DFT results

Within AM05, HfTaNb$_2$N$_4$ (P3m1) is found to have a D(E) averaged from about 0.4 eV below to about 0.4 eV above E$_F$ of 0.236 states/eV per atom.

A neutral Sb-on-Te antisite (3-fold site) in a sheet of Sb2Te3 (35-atom cell) was studied in DFT (PBE) (remark: doubtful), where its net μ$_{spin}$ per cell equals 0.436 μB and its largest single-site spin moment (m$_{max}$) equals 0.015 μB.

a (111)-oriented vacancy-ordered double perovskite K$_2$PtBr$_6$ surface (Fm$\bar{3}$m) (12.2 Å film) was studied in r2SCAN+rVV10 (remark: doubtful: it includes the strain energy of another functional's geometry), where its surface energy per unit area equals 0.15 J/m2.

Within WC, substitutional silicon on the germanium site in HfZrGe$_2$S$_2$ (P4mm) (12.5% Si) (remark: doubtful) is found to have a D(E) averaged from about 0.4 eV below to about 0.4 eV above E$_F$ of 0.194 states/eV per atom.

Within HSE06+D3(BJ), substitutional silicon on the antimony site in a sheet of BiSbSe$_2$Te (1 in 7) (remark: doubtful) is found to have an ionization energy of 5.11 eV.

Within DFT (PBEsol), a (11$\bar{2}$0)-oriented Nb$_3$VC$_2$ surface (P3m1) (9.3 Å film) is found to have a WF of 3.40 eV.

Within DFT (PBE), TiSb$_2$ (I4/mcm) (remark: doubtful) is found to have a D(E) averaged from about 0.2 eV below to about 0.2 eV above E$_F$ of 0.300 states/eV per atom.

Sn$_3$PtSe$_8$ (P2/m) was studied in r2SCAN+D3(BJ), where its lattice constant a equals 6.568 Å, its length of lattice vector b equals 3.802 Å and its unit-cell edge length c equals 12.03 Å.

Within r2SCAN+SOC, a neutral carbon antisite on the silicon site in Zr$_2$CSi (Pmc2$_1$) (32-atom cell) is found to have a D(E) averaged from about 0.4 eV below to about 0.4 eV above E$_F$ of 0.305 states/eV per atom.

Within DFT (PBEsol), MoSi2-type Ti$_2$Zn is found to have a lattice constant a of 2.965 Å, a unit-cell edge length c of 10.69 Å, a density ρ of 5.693 g/cm³, a mean NN distance of 2.731 Å and a min. internuclear distance of 2.731 Å. As measured, it has a = 3.036, c = 10.678 Å (C11_b (MoSi2 type)).

Within DFT (PBE), the (010) surface of α-ZrSi (Pnma) (7.6 Å film) is found to have a D(E) averaged from about 0.2 eV below to about 0.2 eV above E$_F$ of 0.475 states/eV per atom.

Within DFT (PBE), LiAg2Ga (Fm-3m) is found to have a D(E) averaged from about 0.2 eV below to about 0.2 eV above E$_F$ of 0.263 states/eV per atom and an average v$_F$ of 12.46 10⁵ m/s.

A 2D sheet of CuGaSTe (Pm) (2 layers) was studied in PBE+D3(BJ) (remark: doubtful), where its WF equals 4.72 eV.

Within HSE06 hybrid DFT, Na$_2$S (Pnma) is found to have a calculated band gap of 3.15 eV.

rhombohedral TlInGeCl3I3 (R3m, rhombohedral) was studied in PET-OMat-S (machine-learned potential), where its formation enthalpy equals -0.74 eV per atom.

Within r2SCAN meta-GGA, the (11-20) surface of RbSrCO3F (P-6m2) (7.9 Å film) is found to have an ionization energy of 5.49 eV.